Simulation summary

According to HSE06 on r²SCAN geometries, a Ga atom (bonded to 5 O at 1.89 to 2.04 Å) in amorphous 2:3:1 indium-gallium-zinc oxide (quenched structure 8, no defects) (remark: such values missed their lab check; a learned potential made the glass; the sign means little, as η is near 1) has a nuclear quadrupole coupling constant C_Q of ⁷¹Ga of -17.0 MHz.